Simulation summary

diamond-cubic germanium (Fd-3m), Cu on a lattice site (Cu(Ge)), N↑ − N↓ equivalent to 1 μB at q = 0 and 2 μB at q = -1 by HISS (remark: the spin is unsure; the carrier changes its orbital on the way; such barriers missed their lab check, and real ones can be far lower) → Marcus hole-capture barrier, q = -1 0.07 eV
wurtzite gallium nitride (P6_3mc), Ga-site Ru (Ru(Ga)), N↑ − N↓ equivalent to 0 μB at q = +1 and 1 μB at q = 0 by DFT-HSE06 (remark: such barriers missed their lab check, and real ones can be far lower) → electron capture barrier from Marcus theory (initial charge state +1) 0.01 eV, ΔEb for hole capture, q = 0 (classical, from potential energy curves along the configuration coordinate) 1.33 eV, Marcus hole-capture barrier, q = 0 1.20 eV
c-silicon, Te on a lattice site (Te(Si)), N↑ − N↓ equivalent to 1 μB at q = +1 and 0 μB at q = 0 by DFT-HSE06 (remark: such barriers missed their lab check, and real ones can be far lower) → electron capture barrier from Marcus theory (initial charge state +1) 0.22 eV
zinc-blende Si0.5Ge0.5, Si-site Se (Se(Si)), alloy with ordered site occupancy, spin-only moment 1 μ_B at charge state +1, 0 μ_B at charge state 0 by HISS (remark: such barriers missed their lab check, and real ones can be far lower) → electron capture barrier from Marcus theory (initial charge state +1) 0.77 eV
w-aluminum nitride, Al-site Ca (Ca(Al)), N↑ − N↓ equivalent to 1 μB at q = 0 and 0 μB at q = -1 by HISS (remark: such barriers missed their lab check, and real ones can be far lower) → Marcus hole-capture barrier, q = -1 0.08 eV
β-gallium oxide (C2/m), Ga-site Li (Li(Ga)), Ga site type: 4 × O at mean 1.84 Å, spin polarization 2 μB at q = 0 and 1 μB at q = -1 by HISS (remark: such barriers missed their lab check, and real ones can be far lower) → electron capture barrier from Marcus theory (initial charge state 0) 0.70 eV
4H-silicon carbide, As–vacancy defect pair (As(Si)–Va(C)), on the hexagonal C and hexagonal Si sites, net moment 0 μB at charge +1 and 1 μB at charge 0 by DFT-HSE06 (remark: the carrier changes its orbital on the way; such barriers missed their lab check, and real ones can be far lower) → electron capture barrier from Marcus theory (initial charge state +1) 0.13 eV, Marcus hole-capture barrier, q = 0 0.96 eV
alpha-quartz silica, Mg–Sn defect pair (Mg(Si)–Sn(Si)), net magnetization 2 μB (q = +2), 1 μB (q = +1), metastable geometry for q = +1 by DFT-r2SCAN (remark: it has rearranged away from the named sites; the same atoms are lower as another defect; one charge would lose its carrier to a band; from an extrapolated curve; such barriers missed their lab check, and real ones can be far lower) → Marcus hole-capture barrier, q = +1 0.48 eV
c-indium oxide, In-site Cr (Cr(In)), In site surrounded by 6 O atoms averaging 2.18 Å away, m_tot(q = +1) = 2 μB, m_tot(q = 0) = 3 μB, q = +1 not in its ground-state configuration by DD-r²SCAN (remark: the host also self-traps holes; such barriers missed their lab check, and real ones can be far lower) → Marcus hole-capture barrier, q = 0 0.01 eV
α-alumina (R-3c), interstitial Ir atom (Ir(i)), N↑ − N↓ equivalent to 0 μB at q = -1 and 1 μB at q = -2 by HISS (remark: the same atoms are lower as another defect; one vibration describes it poorly; from an extrapolated curve; such barriers missed their lab check, and real ones can be far lower) → electron capture barrier from Marcus theory (initial charge state -1) 0.14 eV, Marcus hole-capture barrier, q = -2 2.05 eV
zinc-blende gallium arsenide (F-43m), interstitial Ir atom (Ir(i)), N↑ − N↓ equivalent to 1 μB at q = +2 and 2 μB at q = +1 by HISS (remark: the spin is unsure; such barriers missed their lab check, and real ones can be far lower) → Marcus hole-capture barrier, q = +1 0.00 eV
monoclinic hafnium oxide (P2_1/c), O-site As (As(O)), O site type: 3 × Hf at mean 2.08 Å, spin polarization 1 μB at q = 0 and 0 μB at q = -1 by DD-r²SCAN (remark: one charge is never the lowest (negative U); the host also self-traps holes; such barriers missed their lab check, and real ones can be far lower) → Marcus hole-capture barrier, q = -1 2.32 eV